Task: estimate the HISS result for the (010) surface of Cd3SSe2 (Cc) (12.7 Å film).
Answer: conduction band minimum below the vacuum level 4.15 eV

Q: What does HSE give for the (100) surface of tetragonal BiCa4ITe2 (I4/mmm) (film 12.7 angstroms in thickness)?
A: The conduction band minimum below the vacuum level is 2.53 eV.

Q: What does r²SCAN give for the (110) surface of Ga2GeSe (I-42d) (10.1 Å film)?
A: The conduction band minimum below the vacuum level is 4.05 eV.

Task: estimate the TM result for the (010) surface of Ga2O3 (Pbcn) (5.0 Å film).
Answer: conduction band minimum below the vacuum level 5.09 eV
Measurements on Ga2O3 (C2/m) find an electron affinity of 4 eV.

Q: What does MVS give for the (0001) surface of Mg3BN3 (P63/m) (6.7 Å film)?
A: The conduction band minimum below the vacuum level is 2.39 eV.

Task: estimate the DFT-LDA result for the (110) surface of orthorhombic OSr2Te (Cmcm) (film 12.2 angstroms in thickness).
Answer: conduction band minimum below the vacuum level 2.99 eV

Q: What does HISS give for a (110)-oriented slab of CsS3Sn (t ≈ 7 Å, outermost S atoms replaced with O)?
A: The conduction band minimum below the vacuum level is 2.18 eV.

Task: estimate the GGA-PBEsol result for the (010) surface of monoclinic AuCl4K5 (C2/m) (film 8.9 angstroms in thickness).
Answer: conduction band minimum below the vacuum level 1.54 eV

Q: What does GGA-PBEsol give for the (001) surface of monoclinic BrHIn (C2/m) (film 13.4 angstroms in thickness)?
A: The conduction band minimum below the vacuum level is 2.96 eV.

Q: What does GGA-PBEsol give for the (11-20) surface of trigonal CHf2N4 (P-3m1) (film 5.3 angstroms in thickness)?
A: The conduction band minimum below the vacuum level is 3.31 eV.

Q: What does r²SCAN+D4 give for a 2D slab of monoclinic BiSbTe3 (P21/m) (2 monolayers)?
A: The conduction band minimum below the vacuum level is 4.31 eV.

Task: estimate the GGA-PBEsol result for the (100) surface of SrCa4S5 (C2/m) (5.8 Å film).
Answer: conduction band minimum below the vacuum level 3.21 eV